formula, space group, case, method, result
Mo4Nd2O15, P-1, -, r²SCAN, largest principal value of the r2SCAN BTE lattice thermal conductivity tensor at 300 K 0.91 W m⁻¹ K⁻¹
Sc2TeO6, P321, -, r²SCAN, largest principal value of the r2SCAN BTE lattice thermal conductivity tensor at 300 K 7.87 W m⁻¹ K⁻¹
ZnCd4Te5, I-4, temperature: 300, r²SCAN, "largest principal value of the r2SCAN BTE lattice thermal conductivity tensor at 300 K 4.66 W m⁻¹ K⁻¹; isotropic average of the lattice thermal conductivity tensor at 300 K without isotopic disorder (phonon Boltzmann equation, r2SCAN meta-GGA) 4.56 W m⁻¹ K⁻¹; r2SCAN BTE 4ph share of heat-carrying phonon scattering at T = 300 K 20.2 %; κ-weighted median phonon MFP (r2SCAN, BTE, 300 K) 178.4 nm; r2SCAN phonon thermal conductivity in the a direction at 300 K from Boltzmann transport theory 4.66 W m⁻¹ K⁻¹; b-axis lattice thermal conductivity at 300 K from the Boltzmann transport equation with r2SCAN 4.66 W m⁻¹ K⁻¹"
MgLi2SiS4, Pmn21, -, r2SCAN+rVV10, largest principal value of the r2SCAN BTE lattice thermal conductivity tensor at 300 K 11.74 W m⁻¹ K⁻¹
Rb2SiAs2, Ibam, -, r²SCAN, largest principal value of the r2SCAN BTE lattice thermal conductivity tensor at 300 K 2.47 W m⁻¹ K⁻¹; lattice thermal conductivity enhancement on isotopic purification at 300 K (r2SCAN) 0.8 %
Li2MgF4, Pbam, -, r2SCAN+rVV10, largest principal value of the r2SCAN BTE lattice thermal conductivity tensor at 300 K 4.03 W m⁻¹ K⁻¹
CdSmCsSe3, Cmcm, -, r²SCAN, largest principal value of the r2SCAN BTE lattice thermal conductivity tensor at 300 K 1.56 W m⁻¹ K⁻¹; lattice thermal conductivity enhancement on isotopic purification at 300 K (r2SCAN) 1.5 %
4H-PbI2, P63mc, -, r2SCAN+rVV10, largest principal value of the r2SCAN BTE lattice thermal conductivity tensor at 300 K 0.86 W m⁻¹ K⁻¹
CaTa2O6, Pnma, -, r²SCAN, largest principal value of the r2SCAN BTE lattice thermal conductivity tensor at 300 K 9.80 W m⁻¹ K⁻¹
AgCaAs, Pnma, -, r²SCAN, largest principal value of the r2SCAN BTE lattice thermal conductivity tensor at 300 K 1.34 W m⁻¹ K⁻¹
Zn3Na2F8, C2/m, -, r²SCAN, largest principal value of the r2SCAN BTE lattice thermal conductivity tensor at 300 K 3.08 W m⁻¹ K⁻¹
Zn2CdMg2Te5, I-4m2, -, r2SCAN+rVV10, largest principal value of the r2SCAN BTE lattice thermal conductivity tensor at 300 K 6.46 W m⁻¹ K⁻¹
YScO4, Cm, -, r²SCAN, largest principal value of the r2SCAN BTE lattice thermal conductivity tensor at 300 K 13.73 W m⁻¹ K⁻¹
Ruddlesden-Popper Ba2SnO4, I4/mmm, -, r²SCAN, largest principal value of the r2SCAN BTE lattice thermal conductivity tensor at 300 K 6.64 W m⁻¹ K⁻¹
β-V2O5, -, -, r2SCAN+rVV10, largest principal value of the r2SCAN BTE lattice thermal conductivity tensor at 300 K 11.70 W m⁻¹ K⁻¹
CsCd4P3, P4/mmm, -, r2SCAN+rVV10, largest principal value of the r2SCAN BTE lattice thermal conductivity tensor at 300 K 1.79 W m⁻¹ K⁻¹
Pr2SiO4CN2, P-1, -, r²SCAN, largest principal value of the r2SCAN BTE lattice thermal conductivity tensor at 300 K 3.11 W m⁻¹ K⁻¹
In2Mg3Se6, R3, -, r2SCAN+rVV10, largest principal value of the r2SCAN BTE lattice thermal conductivity tensor at 300 K 3.88 W m⁻¹ K⁻¹
CaAl9ZrO18B, P63/m, -, r²SCAN, largest principal value of the r2SCAN BTE lattice thermal conductivity tensor at 300 K 8.46 W m⁻¹ K⁻¹
BeZnTe2, P-4m2, -, r2SCAN+rVV10, largest principal value of the r2SCAN BTE lattice thermal conductivity tensor at 300 K 22.62 W m⁻¹ K⁻¹
GaAlN2, Pna21, temperature: 300, r²SCAN, "largest principal value of the r2SCAN BTE lattice thermal conductivity tensor at 300 K 110.75 W m⁻¹ K⁻¹; isotropic average of the lattice thermal conductivity tensor at 300 K without isotopic disorder (phonon Boltzmann equation, r2SCAN meta-GGA) 113.59 W m⁻¹ K⁻¹; r2SCAN BTE 4ph share of heat-carrying phonon scattering at T = 300 K 1.9 %; κ-weighted median phonon MFP (r2SCAN, BTE, 300 K) 810.9 nm; r2SCAN phonon thermal conductivity in the a direction at 300 K from Boltzmann transport theory 107.87 W m⁻¹ K⁻¹; b-axis lattice thermal conductivity at 300 K from the Boltzmann transport equation with r2SCAN 110.75 W m⁻¹ K⁻¹"
BaLu2O4, Pnma, -, r²SCAN, largest principal value of the r2SCAN BTE lattice thermal conductivity tensor at 300 K 10.96 W m⁻¹ K⁻¹; lattice thermal conductivity enhancement on isotopic purification at 300 K (r2SCAN) 0.36 %
TiSi2O6, C2/c, -, r²SCAN, largest principal value of the r2SCAN BTE lattice thermal conductivity tensor at 300 K 13.91 W m⁻¹ K⁻¹; lattice thermal conductivity enhancement on isotopic purification at 300 K (r2SCAN) 0.45 %
VInO4, Cmcm, -, r²SCAN, largest principal value of the r2SCAN BTE lattice thermal conductivity tensor at 300 K 14.86 W m⁻¹ K⁻¹